Simulation summary

Compound, Space group, System, Theory, Result
PbIn8O8, Fm-3m, (210) slab, GGA-PBEsol, surface energy γ 0.42 J m⁻²
Co3Ge7, Im-3m, -, r²SCAN, net spin moment 0.00 Bohr magnetons per atom
Pd5Si3, Amm2, -, r²SCAN, rigidity modulus 49 GPa; Young's modulus 132 GPa
Cd2GaAlSb2Te2, Pm, "bands: hse06, direction: fastest, kelvin: 300, field: 100, length: 50", ensemble Monte Carlo (on r2SCAN's valleys corrected by HSE06), electron mobility parallel to the electric field (Monte Carlo) 2800 cm²/(V s)
KSiB3, R-3m, "wavelength: 378, thickness: 2000, diameter: 50, bias: 3, gap: HSE06, bands: semilocal", AMSET (on r2SCAN's bands), electron mobility in the photodiode 245.1 cm²/(V s); hole drift mobility in the photodiode 149.5 cm²/(V s)
Li2NiSnO4, P2/m, -, r²SCAN, maximum on-site magnetic moment 1.64 Bohr magnetons; saturation magnetization 0.00 T; magnetic energy difference ΔE = E_other − EFM (lowest-energy other order) -5 meV per magnetic atom
CH2O2F2·HF, P2_1, -, r2SCAN+rVV10, bulk modulus B 14 GPa
RuOsBe2Ge2, Amm2, temperature: 300, "Boltzmann equation in PET-MAD, on a structure that the potential relaxed and DFT didn't", "average phonon thermal conductivity at 300 K from Boltzmann transport with an ML potential 13.27 W/m-K; lattice thermal conductivity (LTC) along the highest-LTC direction, MLFF-based BTE, 300 K 15.84 W/m-K; lattice thermal conductivity along the least conductive direction at 300 K (BTE, machine-learned potential) 11.75 W/m-K; ratio of maximum to minimum directional lattice thermal conductivity at 300 K from the Boltzmann transport equation with a machine learning interatomic potential 1.35; mean phonon thermal conductivity κph at 300 K for isotopically pure material (Boltzmann transport, machine-learned force field) 14.28 W/m-K; mode-averaged relative phonon linewidth ⟨Γ/ω⟩ (MLFF + BTE, 300 K) 0.59 %"